Simulation summary

S incorporated on the O sublattice (SO) in ferroelectric LiNbO3 was studied in r²SCAN, where its net atomic charge of S from Bader analysis, defect charge state +6 equals 2.50 e, its net atomic charge of S from Bader analysis, defect charge state +2 equals -0.02 e and its net atomic charge of S from Bader analysis, defect charge state 0 equals -1.04 e.
Within r²SCAN, S on As's site in CuAu-ordered GaAlAs2 (space group P-4m2) (an ordered alloy) is found to have a net atomic charge of S from Bader analysis, defect charge state +1 of -1.35 e.
Within r²SCAN, S incorporated on the O sublattice (SO) in cuprite Cu2O is found to have a net atomic charge of S from Bader analysis, defect charge state 0 of -0.73 e.
S incorporated on the O sublattice (SO) in hexagonal La2O3 (on the 1a site with 6 La + 6 O neighbours at a mean 2.94 Å) was studied in r²SCAN (remark: this charge state isn't settled), where its net atomic charge of S from Bader analysis, defect charge state +2 equals -0.24 e.
S incorporated on the Sb sublattice (SSb) in zinc-blende GaSb was studied in r2SCAN+rVV10, where its net atomic charge of S from Bader analysis, defect charge state +1 equals -0.92 e and its net atomic charge of S from Bader analysis, defect charge state 0 equals -0.91 e.
S on F's site in α-AlF3 (space group R-3c) was studied in r²SCAN (remark: this charge state isn't settled), where its net atomic charge of S from Bader analysis, defect charge state +5 equals 2.90 e, its net atomic charge of S from Bader analysis, defect charge state +4 equals 2.10 e, its net atomic charge of S from Bader analysis, defect charge state +2 equals 0.55 e, its net atomic charge of S from Bader analysis, defect charge state +1 equals -0.14 e, its net atomic charge of S from Bader analysis, defect charge state 0 equals -0.78 e and its net atomic charge of S from Bader analysis, defect charge state -1 equals -1.51 e.
Within r²SCAN, S incorporated on the O sublattice (SO) in tetragonal BaTiO3 (space group No. 99) (on the 1b site with 2 Ti neighbours at a mean 2.05 Å) (remark: the perfect host is probably unstable at 0 K) is found to have a net atomic charge of S from Bader analysis, defect charge state +3 of 0.30 e, a net atomic charge of S from Bader analysis, defect charge state +2 of -0.17 e and a net atomic charge of S from Bader analysis, defect charge state 0 of -1.15 e.
Within r2SCAN+rVV10, a substitutional S dopant (STe) in trigonal Te is found to have a net atomic charge of S from Bader analysis, defect charge state 0 of -0.56 e.
Within r²SCAN, S incorporated on the N sublattice (SN) in beta-Si3N4 (space group No. 176) (on the 2c site with 3 Si neighbours at a mean 1.73 Å) is found to have a net atomic charge of S from Bader analysis, defect charge state +1 of -1.62 e and a net atomic charge of S from Bader analysis, defect charge state -1 of -1.52 e.
A neutral S atom on P's site in clean InP(001)-(2×4) with surface heterodimers (2.77 nm² cell) was studied in r2SCAN+rVV10 (remark: includes a rearrangement of the surface), where its Bader charge of the S atom (in the fifth atomic layer) equals -1.00 e.